| Crystal | Space group | System | Theory | Remark | Result |
|---|---|---|---|---|---|
| surface-bound AlCl on the (110) facet of tungsten | - | slab cell with a surface area of 1.14 nm² | r2SCAN+rVV10//rev-vdW-DF2 | not checked against measurements | ΔE_ads per adsorbate (mean, 0.9 nm^-2, negative = exothermic) -3.39 eV; ΔE_ads per adsorbate (mean, 7.0 nm^-2, negative = exothermic) -3.63 eV; ΔE_ads per adsorbate (mean, 8.8 nm^-2, negative = exothermic) -3.64 eV; ΔE_ads per adsorbate (mean, 10.5 nm^-2, negative = exothermic) -3.58 eV; ΔE_ads per adsorbate (mean, 12.3 nm^-2, negative = exothermic) -3.14 eV |
| the gas-phase ion-pair formation e⁻ + Ru(allyl)(CO)3 → Ru(allyl)(CO)2⁻ + CO⁺ + e⁻ | - | - | r2SCAN-D4//ωB97X-D3(BJ) | not checked against measurements | reaction threshold energy from thermochemistry at 0 K 13.41 eV |
| gaseous CuF(vtms)⁻ | - | doublet, anion of: fluoro(vinyltrimethylsilane)copper | ωB97X-D3(BJ) | - | energy of zero-point vibrations 4.186 eV |
| amorphous Ga-Zn oxide (Ga:Zn = 5:1) | - | O vacancy (charge +1; the missing O was bonded to 3 Ga; nearest metals Ga at 1.8 Å, Ga at 1.9 Å, Ga at 2.5 Å, Zn at 3.1 Å and Ga at 3.4 Å) | DFT-r2SCAN | not checked against measurements; a learned potential made the glass; this form is never the stable one in HSE06 | standard deviation σ of the entire In, Ga and H hyperfine pattern in ESR 80.2 mT; standard deviation of the full EPR spectrum due to In, Ga and H hyperfine splittings excluding the largest-contributing nucleus 22.0 mT; spin delocalization (participation ratio, fraction of the ~170-atom cell) 0.036 |
| α-cristobalite SiO2(101) with 4.9 single silanols per nm² | - | reaction O-WF5* + GeH4 → O-WHF4* + GeH3F (ligand swap with a co-reactant; following O-H* + WF6 → O-WF5* + HF; the grafted W is bonded to one O of the surface), 1.63 nm² cell | r2SCAN+rVV10 | - | d(W-H) of the new bond, product 1.70 angstrom |
| reaction dmbd* + O* → CH3C(CH)C(CH2)CH3* + OH* on Ru(0001) | - | dmbd: 2,3-dimethylbutadiene | harmonic transition-state theory on r2SCAN+rVV10//rev-vdW-DF2 | the same calculation in rev-vdW-DF2 missed its lab check on barriers | log10 of the forward rate constant in s⁻¹ at 200 °C, per site at unit coverages -0.5; log10 of the forward rate constant in s⁻¹ at 300 °C, per site at unit coverages 1.9; log10 of the forward rate constant in s⁻¹ at 400 °C, per site at unit coverages 3.6; log10 of the reverse rate constant in s⁻¹ at 300 °C, per site at unit coverages 4.2 |
| C | Fd-3m | primary C recoil, single 27.1 eV recoil along [-0.04 -0.73 1] in a 184-atom cell at 0 K, 4-fold C coordination, launched 35° from the vector to a bonded neighbour, initial line of flight passing 0.4 Å from the C atom 2.5 Å ahead | DFT-r2SCAN | not checked against measurements | maximum potential energy along the trajectory relative to the perfect crystal 23.46 eV |
| SiC | P63mc | recoiling C atom, 4H polytype, on one of the polytype's inequivalent sites, bonded to 4 Si, 192-atom cell at 0 K, kicked along [-0.03 -0.97 1 0.8], 57° from pointing at a bonded neighbour, on a line that passes 1.6 Å from the Si atom 4.1 Å ahead | r2SCAN molecular dynamics | not checked against measurements | excess energy of the relaxed damaged cell over the undamaged cell following a recoil of 22.6 eV 11.73 eV; excess energy of the relaxed damaged cell over the undamaged cell following a recoil of 24.8 eV 11.79 eV |
| CdS | P63mc | cubic stacking band of 4 layers on (0001), for the pair of interfaces, repeat distance 54 Å | DFT-r2SCAN | not checked against measurements | computed bandgap narrowing 0.054 eV; ΔEv relative to the perfect crystal 0.021 eV; conduction band offset relative to the perfect crystal (positive upward) -0.033 eV |
| ZnInGaO4 | R3m | Ar_i defect | r2SCAN with HSE06 band edges | the carriers may be the host's own; a lower state may be missing | highest stable charge q 2 e; lowest stable net charge 0.00 e |
| wurtzite GaN | P63mc | vacancy of N, in its lowest form at each charge | DFT-HSE06 | not checked against measurements | change in defect formation energy at -1.5% volumetric strain under hydrostatic deformation, charge state +1, Fermi level at the VBM -22 meV; change in defect formation energy at +1.5% volumetric strain under hydrostatic deformation, charge state +1, Fermi level at the VBM 10 meV; change in defect formation energy at -2% biaxial strain in the (001) plane for charge state +1, with the Fermi level at the VBM -33 meV; change in defect formation energy at +2% biaxial strain in the (001) plane for charge state +1, with the Fermi level at the VBM 67 meV; change in defect formation energy at -1% strain under uniaxial stress along [100] for charge state +1, most favorable orientation, Fermi level at the VBM 36 meV; change in defect formation energy at +1% strain under uniaxial stress along [100] for charge state +1, most favorable orientation, Fermi level at the VBM 29 meV |
| Ru(PF3)2 adsorbed on the Al-terminated RuAl(100) surface | - | - | rev-vdW-DF2 | - | net Bader charge of the adsorbate -2.06 e; ΔΦ_ads at an area of 1.07 nm² per adsorbate 1.69 eV; upper end of the adsorbate's harmonic vibrational spectrum 836 cm^-1 |
| gaseous InCl3(NHMe2)⁻ | - | doublet, anion of: trichloro(dimethylamine)indium | ωB97X-D3(BJ) | - | largest ∠Cl–In–N 85 ° |
| dissociative ionization of gas-phase SiHCl2I by electron impact to give SiHClI⁺ + Cl + 2e⁻ | - | - | CCSD(T)//ωB97X-D3(BJ) | not checked against measurements | reaction threshold energy from thermochemistry at 0 K 12.12 eV |
| Sn substituting for Ni at the (110) twin boundary in MnP-type NiSi | - | substituting on the most open Ni site, one solute atom per 0.68 nm² | DFT-r2SCAN | not checked against measurements | ΔE_seg from a substitutional site in bulk NiSi (negative = attractive) -0.80 eV |
| the reaction Mo(PhEt)2* → Mo(cyclo[C(CHCH3)CHCHCHCHCH])(PhEt)* + H* on Mo(110) precovered with 9.1 NH per nm² | - | 1.75 nm² cell, PhEt: ethylbenzene | optB88-vdW//rev-vdW-DF2 | the same calculation in rev-vdW-DF2 missed its lab check on clean surfaces' barriers; the layer rearranges into a higher form than its reference, and a lower one may exist; any barrier to entering the layer is left out | ETS relative to the gas-phase reactant -0.24 eV |
| gas-phase reaction Mg(acac)2(py) → Mg(acac)2 + pyridine | - | acac: acetylacetonato, py: pyridine | PBE0-D3(BJ) | - | Mg-N bond distance to the departing ligand in the reactant complex 2.200 angstrom; total Mayer-Wiberg bond order to the leaving ligand 0.14; reciprocal of the compliance constant of the bond that breaks 69 N/m; q_Bader(LG), reactant (LG = leaving group) 0.02 e; electronic dissociation energy to unrelaxed fragments 115 kJ/mol |
| gas-phase reaction WCp2H2 + HF → WCpH2F + CpH | - | - | PBE0-D3(BJ) | not checked against measurements | reaction enthalpy ΔHr at T = 298 K 127.8 kJ/mol; entropy of reaction at 298 K and 1 bar 57 J/(mol K) |
| rutile TiO2 | - | (101) film, +1% epitaxial strain, P1 structure | DFT-PBEsol | not checked against measurements; its symmetry isn't settled | frequency of the lowest optical mode at Γ in the 24-atom cell without LO-TO splitting 9 cm^-1; highest optical phonon frequency at q = 0 (24-atom cell, no non-analytical correction) 783 cm^-1 |
| gas-phase reaction SiCl(CH3)3 + C6H5OH → Si(CH3)3(OC6H5) + HCl | - | second reactant: a molecular model of a phenolic hydroxyl; surface modeled: an oxidised carbon mask, or a resist | r2SCAN-D4//ωB97X-D3(BJ) | not checked against measurements | enthalpy change of the reaction at 298 K 9.0 kJ/mol |
| the aqueous cleavage of the B-O bond of BF2-OSi(OH)3 (a cluster model of borosilicate glass) by OH⁻ | - | 3 further explicit waters, etchant at 1 mol/L, associative path | ωB97M-V/SMD//B3LYP-D4 | this method missed its lab check; the change with temperature is unreliable; rough, as its top isn't a saddle | maximum Gibbs energy rise from the reactants or any minimum to a later transition state at 80 °C 94.2 kJ/mol; base-10 logarithm of the per-bond Eyring rate in s⁻¹ at 80 °C and an etchant concentration of 1 mol L⁻¹ -1.1 |
| Si | - | (Pt_Si–Na_i) defect complex, net magnetization 0 μB (q = +1), 1 μB (q = 0) | DD-r2SCAN | the spin is unsure | (+/0) donor level above the valence band 0.50 eV; (+/0) donor level below the conduction band 0.65 eV |
| beta-Si3N4 | P63/m | Hf on Si's site next to P on Si's site, charge +1, C1 but nearly Cs symmetry | DFT-r2SCAN | - | mean separation of the defect's phosphorus atom from 4 neighbouring nitrogen atoms 1.643 angstrom; total spin moment m_spin 0 Bohr magnetons |
| wurtzite GaN containing 16.7 at.% yttrium relative to total cations | - | (0001) layer, -3% biaxial strain, one quasi-random Ga40Y8N48 structure, lowest polarization-inversion path found with no constraint on the path, 48 formula units | DFT (LDA) | not checked against measurements | switching barrier Eb 100.0 meV per formula unit |